Q: What does r2SCAN meta-GGA give for Al3GaHgSb4Te (Pm)?
A: The volume is 30 Å³ per atom.

Q: What does PBEsol+DMFT give for VCl3 (vanadium(III) chloride) (C2/m)?
A: The largest lasting moment of a d shell in the paramagnet is 2.021 μB and the largest instantaneous moment of a d shell is 2.253 μB.

Q: What does r2SCAN meta-GGA give for a Tl atom occupying a Rb lattice site (Tl_Rb) in Cu2RbS4V (Ama2) (substitution level 1/4)?
A: The substitution energy is 2.1 eV.

Q: What does rMS-RPBEl give for GeSnTe3 (P-31m)?
A: The density of states within about 0.4 eV of the Fermi level is 0.332 states/eV per atom.

Q: What does r²SCAN+D3(BJ) give for an As atom occupying a S lattice site (As_S) (site 6 of 7) in S7SeV2W2 (P3m1) (substitution level 1/21)?
A: The density of states within about 0.4 eV of the Fermi level is 0.239 states/eV per atom, the spin polarisation near the Fermi level is 7.76 %, the net spin moment of the cell is 5.049 μB and the largest spin moment on one atom is 1.072 μB.

Q: What does r2SCAN meta-GGA give for Rh4Pd (Immm)?
A: The density of states within about 0.4 eV of the Fermi level is 1.442 states/eV per atom.

Task: estimate the HSE06 hybrid DFT result for Mg5Pt3 (I4/mcm).
Answer: calculated band gap 0.0 eV

Q: What does MACE-MPA-0 (machine-learned potential) give for BiTe3Y4 (I4/mmm)?
A: The volume is 30 Å³ per atom.

Q: What does r2SCAN meta-GGA give for the (10-10) surface plane of Fe3VZr2 (P63/mmc) (13.0 Å thick film) (remark: doubtful)?
A: The mean distance to the nearest neighbour is 2.615 Å, the distance between the film's outermost nuclei is 11.76 Å and the shortest distance between two atoms is 2.435 Å.

Q: What does HISS give for Cd2Hg3S3Se2 (Imm2)?
A: The calculated band gap is 1.1 eV.

Q: What does DFT (PBEsol) give for the (100) surface plane of Co3Pt (I4/mmm) (3.6 Å thick film)?
A: The mean distance to the nearest neighbour is 2.383 Å, the distance between the film's outermost nuclei is 2.325 Å and the shortest distance between two atoms is 2.347 Å.

Q: What does HSE06 hybrid DFT give for ThSi2 (thorium disilicide) (P6/mmm)?
A: The density of states within about 0.2 eV of the Fermi level is 0.376 states/eV per atom and the mean Fermi velocity is 7.801 10⁵ m/s.

Q: What does DFT (PBEsol) give for a Cd atom occupying an In lattice site (Cd_In) (next to 1 P and 3 Sb) in Al3In2P3Sb2 (R3m) (substitution level 1/8) (remark: doubtful: the moment doesn't fit the electron count, so bands are partly filled on this k-mesh)?
A: The net spin moment of the cell is 0.609 μB and the largest spin moment on one atom is 0.074 μB.

Q: What does PET-OMat-S (machine-learned potential) give for CoRh2Ru2 (Immm)?
A: The volume is 13 Å³ per atom.

Task: estimate the HSE12s result for the (10-10) surface of Sr3PtGa3Ge2 (P-62m) (12.4 Å film) (remark: doubtful: it includes the strain energy of another functional's geometry).
Answer: surface energy 0.8 J/m²

Task: estimate the r2SCAN meta-GGA result for P substituting for Si (site 5 of 5) in Sn6Si5C (Cm) (1 in 15).
Answer: lattice constant a 15.28 Å, lattice constant b 4.123 Å, lattice constant c 9.920 Å, mean distance from the doped site to its 4 nearest neighbours 2.543 Å and change in volume per atom 0.031 %

Task: estimate the r²SCANh result for Pb substituting for Cd in Cd2GeAs4 (Pnma) (1 in 8).
Answer: calculated widest gap near the Fermi level 0.532 eV and calculated gap between filled and empty levels 0.532 eV

Q: What does DFT (PBEsol) give for neutral antisite Ru on the Ti sublattice (Ru_Ti) (site 3 of 3) in NbRu6Ta2Ti3 (I4mm) (24 atoms per supercell)?
A: The density of states within about 0.4 eV of the Fermi level is 0.666 states/eV per atom.

Q: What does r²SCAN+SOC give for the (10-10) surface plane of AlMg3Y3Zn2 (P-62m) (6.6 Å thick film) (remark: doubtful: it includes the strain energy of another functional's geometry)?
A: The surface energy is 1.3 J/m².

Q: What does DFT (PBEsol) give for a neutral Co vacancy defect (Vac_Co) (next to 7 Co, 1 Cu and 4 Ni) in Co6CuNi3 (Amm2) (30 atoms per supercell)?
A: The density of states within about 0.4 eV of the Fermi level is 1.034 states/eV per atom, the spin polarisation near the Fermi level is -66.32 %, the net spin moment of the cell is 34.02 μB and the largest spin moment on one atom is 1.755 μB.

Q: What does r2SCAN meta-GGA give for a S atom occupying a F lattice site (S_F) in CuF3 (copper(III) fluoride) (R-3c) (substitution level 1/24)?
A: The lattice constant a is 4.830 Å, the lattice constant c is 13.23 Å, the mean distance from the doped site to its 2 nearest neighbours is 2.240 Å and the change in volume per atom is -5.088 %.

Task: estimate the SOGGA result for the (0001) surface of Fe6ZrGe4 (R-3m) (19.7 Å film) (remark: not the ground state).
Answer: magnetic moment 1.3 μB per atom

Task: estimate the rev-vdW-DF2 result for PdPtSTe3 (P3m1).
Answer: formation energy -0.3 eV per atom

Q: What does HSE06 hybrid DFT give for the (11-20) surface of CoCu (R-3m) (6.2 Å film) (remark: doubtful: it includes the strain energy of another functional's geometry)?
A: The surface energy is 1.5 J/m².